Simulation summary

compound & system & theory & remark & result \\
\hline
the reaction HCOOH* → HCOO* + H* on Pt(111) & - & r2SCAN+rVV10//rev-vdW-DF2 & the same calculation in rev-vdW-DF2 missed its lab check & activation barrier from the adsorbed reactant 0.50 eV; energy of the transition state relative to the gas-phase reactant -0.32 eV \\
MoCl$_5$ adsorbed on the Si-terminated (110) face of Mo$_3$Si after preadsorption of 3.0 N(CH$_3$)$_2$ species per nm² & 1.35 nm² of surface per periodic cell & optB88-vdW//rev-vdW-DF2 & the same calculation in rev-vdW-DF2 missed its lab check on clean surfaces; the layer rearranges into a higher form than its reference, and a lower one may exist; it may split as it lands & change in adsorption energy from the clean surface (positive if weaker) 0.46 eV \\
substrate-free 1L-GaS with one adsorbed Pd atom & - & r2SCAN+rVV10 & the same atoms are lower as another defect; such values missed their lab check & transition level above valence band (0/-1) 2.46 eV; transition level below conduction band (0/-1) 0.35 eV; transition level relative to the vacuum level (0/-1) -4.04 eV \\
Ir(111) slab with a p(2×2) array of O adatoms in threefold fcc positions (¼ monolayer) & Co atom (in C3CoNO4; bonded to N, 2 C and O, and to Ir of the surface) of reacted Co(CO)3(NO) (split into C2CoNO3 (on Ir) and CO (on Ir and O)), coverage 0.98 × 10¹⁴ cm⁻² & r2SCAN on r2SCAN+rVV10 geometries & other products may be lower & Bader charge of Co (ground state) 0.83 e; Bader charge of Co (with the core hole, counting its charge) 0.64 e; adsorbate's gain of Bader electrons with the core hole (which overstates the charge transfer) 0.95 \\
amorphous SiO$_2$ with a surface OH concentration of 4.1 × 10¹⁴ cm⁻² & etch step (*O)Si(OH)3 + H2O(g) + H2O(g) → *OH + H2O(g) + Si(OH)4(g) (H2O breaking the last Si-O back bond, with a second H2O as the proton's relay; once the site has reacted with 2 H2O), Si center with Si-O distances of 1.62, 1.63, 1.63 and 1.63 Å before reaction, 1.63 Å bond cleaved, 1.45 nm² simulation cell & transition-state theory on HSE06-D3(BJ)//r2SCAN+rVV10 with a ωB97M-V cluster correction & r2SCAN+rVV10 missed its lab check on barriers; one patch of a glass that a learned potential made; one site of one small amorphous model; the products lie above the transition state; the saddle may be that of another motion; the surface is metastable, as it has a lower form & log10 of the rate constant of crossing the barrier in s⁻¹ (from the adsorbed state, 25 °C) -18.3; log10 of the rate constant of crossing the barrier in s⁻¹ (from the adsorbed state, 250 °C) -5.6; log10 of the rate constant of crossing the barrier in s⁻¹ (from the adsorbed state, 600 °C) 1.1 \\
reaction NiCp(NO)* + H* → Ni(NO)* + CpH* on Ni/Si-terminated NiSi(010) (axes b < a < c) & - & r2SCAN+rVV10//rev-vdW-DF2 & this method puts whole depositions too far uphill & reaction energy (each species adsorbed separately) -0.62 eV \\
a-InZnO (In:Zn = 2:1) & Zn atom (neighbours O at 1.89, 1.96 and 1.97 Å; H at 1.73 Å; nearest metal In at 2.98 Å; 1.73 Å from the defect) at interstitial H (charge -1; as H on metal; nearest metals Zn at 1.7 Å, In at 2.1 Å, In at 2.2 Å, In at 3.0 Å and In at 3.0 Å) & DFT-r2SCAN & not checked against measurements; a learned potential made the glass; usually not the lowest form at this charge; without the cell's charged background, about 0.2 eV higher per unit of positive charge; with the core hole its sign may differ & initial-state Zn 1s binding-energy shift (relative to its element's mean in the defect-free film) 0.23 eV; initial-state Zn 1s binding-energy shift (relative to the same atom without the defect) 0.14 eV \\
the aqueous cleavage of the Sn-O bond of Sn(OH)3-OSn(OH)2CH3 (a cluster model of a tin-oxo resist) by HF with H3O⁺ & 3 further explicit waters, etchant at 1 mol/L, its parts already together, a path on which the metal first binds the new group & ωB97M-V/SMD//B3LYP-D4 & this method missed its lab check; includes the metal's uptake of water; the metal may hold too few waters; forms with a further bridge, which can be much lower, were left out & Gibbs energy of the first transition state relative to the separated reactants (Sn-F forms and H transfer, 25 °C) -55.4 kJ/mol; Gibbs energy of the intermediate relative to the separated reactants (with the bond whole and a new group other than water on the metal, 25 °C) -126.0 kJ/mol; Gibbs energy of the second transition state relative to the separated reactants (Sn-O breaks, 25 °C) -77.6 kJ/mol; Gibbs energy of the product complex relative to the separated reactants (25 °C) -104.3 kJ/mol \\